Computed values

the lithium molybdenum oxide LiMo3O6 (space group No. 182) was studied in r2SCAN meta-GGA, where its theoretical energy band gap equals 0.00 eV.
Within HSE06 hybrid DFT, NaScS2 (space group R-3m) (temperature: 300) is found to have a κ_L,c (300 K, BTE, HSE06) of 2.85 W m⁻¹ K⁻¹.
Within HSE06 hybrid DFT, GaGe6As (space group No. 121) is found to have a theoretical smallest valence-to-conduction band separation at the same k-point of 0.58 eV, a calculated density of 5.20 g/cm3 and an E_hull (compound itself excluded from the hull) of 90 meV per atom.
cubic perovskite barium ruthenate (space group No. 221) was studied in r2SCAN meta-GGA, where its K_0 equals 176 GPa.
Within r2SCAN meta-GGA, the scandium zirconium nitride ScZr2N2 (space group No. 71) is found to have a ρ(300 K) for 8 nm × 8 nm wire (r2SCAN, SOC-corrected where applicable) of 38.9 micro-ohm cm, a Drude momentum relaxation time of electrons at room temperature in r2SCAN, with any spin-orbit coupling correction included of 6.6 fs, a ρ_ph(77 K) from Ziman's resistivity formula of 3.40 micro-ohm cm, a ħω_p (r2SCAN, incl. any SOC correction) of 4.33 eV, a (1/ρ)(dρ/dT) of the phonon-limited resistivity at room temperature in r2SCAN with any SOC correction of 0.428 % per K and a ratio of worst-direction to best-direction resistivity in r2SCAN, after any SOC correction of 1.63.
Within r2SCAN meta-GGA, the Sr-Mg-Pd compound SrMg5Pd (space group No. 63) is found to have a K_0 of 40 GPa.
Within r2SCAN meta-GGA, the copper titanium niobium nitride CuTi6NbN8 (space group No. 225) is found to have a K_0 of 279 GPa.
Within HSE06 hybrid DFT, the rhodium iridium sulfide RhIr3S6 (space group No. 146) is found to have a theoretical smallest valence-to-conduction band separation at the same k-point of 2.01 eV, a calculated density of 8.96 g/cm3 and an E_hull (compound itself excluded from the hull) of 0 meV per atom.
Within r2SCAN+U, Ti2Al4Ni7BaO18 (space group No. 2) is found to have a calculated density of 5.33 g/cm3 and an E_hull (compound itself excluded from the hull) of 54 meV per atom.
the iridium telluride IrTe5 (space group No. 164) was studied in r2SCAN, from the optical spectrum, where its intraband plasma frequency equals 4.28 eV.
MgNb6O16 (space group P1) was studied in r2SCAN meta-GGA, where its elastic shear modulus equals 52 GPa and its E-modulus equals 135 GPa.
Within Boltzmann equation in the hybrid HSE06, Y2CF2 (space group No. 164) (temperature: 300) is found to have an average lattice thermal conductivity at room temperature (HSE06) of 6.7 W m⁻¹ K⁻¹, a lattice thermal conductivity along the least conductive direction at room temperature (BTE, HSE06) of 4.08 W m⁻¹ K⁻¹, a lattice thermal conductivity anisotropy ratio κ_max/κ_min at room temperature (BTE, HSE06) of 1.96, a HSE06-BTE average phonon linewidth normalized by frequency at room temperature of 2.33 % and a coherence fraction κ_C/κ_L at room temperature (HSE06, BTE) of 3.92 %.
Within r2SCAN meta-GGA, Ta3PbTlTeO10F2 (space group No. 19) is found to have an average volume per atom of 15.6 Å^3/atom.
Within r2SCAN meta-GGA, Ru2SeS3 (space group R-3) is found to have a calculated density of 6.67 g/cm3, an E_hull (compound itself excluded from the hull) of 45 meV per atom and a cohesive energy per atom of 4.60 eV per atom.
HfOSe (space group No. 198) was studied in HSE06, on the structure from r2SCAN+rVV10, of the electrons alone, at long wavelengths, where its birefringence at the HSE06 level equals 0.000 and its n (HSE06) equals 2.683.
Within r2SCAN meta-GGA, K2MgGa3F12 (space group Pn-3m) is found to have an rms electron velocity at the Fermi level of 5.96 10⁵ m/s, a ħω_p,a of 2.43 eV, an ω_p (E ∥ b) of 2.43 eV and an unscreened plasma frequency along c of 2.43 eV.